Simulation summary

- FeAlGe (P4/nmm): r2SCAN bulk modulus B0 145 GPa
- 1T-Lu₂CCl₂: rVV10 bulk modulus B0 46 GPa
- TaNiCo₄ (No. 216): MACE-MPA-0 (machine-learned potential) bulk modulus B0 253 GPa
- RuRhCo (No. 25): PET-OMat-S (machine-learned potential) bulk modulus B0 189 GPa
- Au₂ZnIn₃ (No. 224), on the lattice of Au2Al3Zn: r2SCAN bulk modulus B0 219 GPa
- ordered Sn₂.₅Si₀.₅C₂ (No. 8): SevenNet-0 (machine-learned potential) bulk modulus B0 46 GPa
- Au₂CdSiSe₃Te (No. 8), at 0.5 GPa: PBEsol bulk modulus B0 41 GPa
- Nb₇Mo (No. 139): GFN1-xTB (tight binding) bulk modulus B0 112 GPa